| crystal | symmetry | case | theory | result |
|---|---|---|---|---|
| Hf₃CrN₄ | R-3m, rhombohedral | - | PBEsol+DMFT | largest lasting moment of a d shell in the paramagnet 1.800 μB; largest instantaneous moment of a d shell 2.361 μB |
| SrRuAs | P4/nmm, tetragonal | - | PBEsol+DMFT | largest lasting moment of a d shell in the paramagnet 0.110 μB; largest instantaneous moment of a d shell 1.465 μB; mass enhancement of the quasiparticles 1.096 |
| ε-TiO | - | biaxially strained by -0.75% in the (0001) plane | PBEsol+DMFT | largest lasting moment of a d shell in the paramagnet 0.051 μB; largest instantaneous moment of a d shell 1.474 μB; mass enhancement of the quasiparticles 1.210 |
| CaRuO₄ | I4₁/amd, tetragonal | (001) biaxial strain, ε∥ = -3%, ε⊥ = 0 | PBEsol+DMFT | largest lasting moment of a d shell in the paramagnet 1.245 μB; largest instantaneous moment of a d shell 1.938 μB |
| wolframite-type MnMoO₄ | - | biaxially strained by -0.75% in the (001) plane | PBEsol+DMFT | largest lasting moment of a d shell in the paramagnet 4.740 μB; largest instantaneous moment of a d shell 4.769 μB |
| Ta2FeCo2 | Immm | on the lattice of Zr2FeCo2 | PBEsol+DMFT | largest lasting moment of a d shell in the paramagnet 1.668 μB; largest instantaneous moment of a d shell 2.280 μB |
| Ti₂FeAuCo₂Al₂ | P-4m2, tetragonal | biaxially strained by -1.5% in the (001) plane | PBEsol+DMFT | largest lasting moment of a d shell in the paramagnet 0.595 μB; largest instantaneous moment of a d shell 1.668 μB; mass enhancement of the quasiparticles 1.673 |
| Ca2LaPt2PdSn3 | Amm2 | - | PBEsol+DMFT | largest lasting moment of a d shell in the paramagnet 0.013 μB; largest instantaneous moment of a d shell 0.706 μB; mass enhancement of the quasiparticles 1.002 |
| Ba3SrCo2O9 | P-3m1 | - | PBEsol+DMFT | largest lasting moment of a d shell in the paramagnet 1.911 μB; largest instantaneous moment of a d shell 2.290 μB |
| C14H24N2NiO15P4 | C2/c | at 1 GPa | PBEsol+DMFT | largest lasting moment of a d shell in the paramagnet 1.850 μB; largest instantaneous moment of a d shell 1.893 μB |
| CoPt₂Ni₉ | P4/mmm, tetragonal | - | PBEsol+DMFT | largest lasting moment of a d shell in the paramagnet 1.464 μB; largest instantaneous moment of a d shell 1.818 μB; mass enhancement of the quasiparticles 2.472 |
| NbS₂H | R3m, rhombohedral | - | PBEsol+DMFT | largest lasting moment of a d shell in the paramagnet 0.002 μB; largest instantaneous moment of a d shell 1.643 μB |
| Mn2NiSi | I4/mmm | - | PBEsol+DMFT | largest lasting moment of a d shell in the paramagnet 2.785 μB; largest instantaneous moment of a d shell 3.119 μB |
| Mn₄C₃O | Cmmm, orthorhombic | - | PBEsol+DMFT | largest lasting moment of a d shell in the paramagnet 2.888 μB; largest instantaneous moment of a d shell 3.219 μB |
| YScRh₂Te₂ | P-4m2, tetragonal | - | PBEsol+DMFT | largest lasting moment of a d shell in the paramagnet 0.020 μB; largest instantaneous moment of a d shell 1.101 μB |
| NiGaSe2 | Fdd2 | - | PBEsol+DMFT | largest lasting moment of a d shell in the paramagnet 0.889 μB; largest instantaneous moment of a d shell 1.037 μB |